Computed values

macedonite (PbTiO3), (001) biaxial strain, ε = +2.4%
functional: MACE-MPA-0+D3(BJ) (machine-learned potential)
energy relative to the unstrained cell: 6.957 meV/atom
mean in-plane stress, positive in tension: 4.104 GPa

SrSnO2 (P4mm, no. 99)
functional: DFT-LDA
hole mass (harmonic mean over directions): 0.673 m_e

Al3PAs2 (P6_3mc, no. 186)
functional: PET-OMat-S+D3(BJ) (machine-learned potential)
shear modulus (Hill average): 41.39 GPa
Young's modulus (Hill average): 105.5 GPa
elastic constant C11: 138.2 GPa
elastic constant C12: 55.49 GPa
elastic constant C13: 38.59 GPa
elastic constant C33: 158.5 GPa

CdI2-type MgI2
functional: PBE+D3(BJ)
theoretical smallest direct gap: 3.750 eV

NiFe (Cm, no. 8), (001) plane strained biaxially by +2%, remaining dimensions unchanged
functional: PET-OMat-S (machine-learned potential)
energy relative to the unstrained cell: 9.913 meV/atom
mean in-plane stress, positive in tension: 6.796 GPa

AlTaO4 (I-4m2, no. 119)
functional: WC
remark: doubtful
electron effective mass: 0.55 electron masses

In3Al3PAs5 (P3m1, no. 156)
functional: DFT-LDA
formation energy: -0.34 eV per atom

Ga3NPAs (Imm2)
functional: DFT (PBEsol)
remark: doubtful: the result may have an error that comes from the set-up or the analysis
mean distance from the Ga site to its first shell of neighbours: 2.235 Å

MnFe2Ni (P3m1, no. 156)
functional: SCAN
density of states within about 0.2 eV of the Fermi level: 0.926 states/eV per atom
mean Fermi velocity: 2.747 10⁵ m/s
spin polarisation near the Fermi level: -54.70 %
largest spin moment on one atom: 3.040 μB

Cd3In2GeO8 (Cm, no. 8), (001) plane strained biaxially by -1.5%, remaining dimensions unchanged
functional: DFT (PBEsol)
mean in-plane stress, positive in tension: -4.944 GPa

H2MnO2 (C2/m, no. 12), +1% uniaxial strain parallel to [100]
functional: rev-vdW-DF2
magnetic moment: 0.00 μB per atom

simple cubic As
functional: BLYP
density of states within about 0.2 eV of the Fermi level: 0.489 states/eV per atom
mean Fermi velocity: 15.18 10⁵ m/s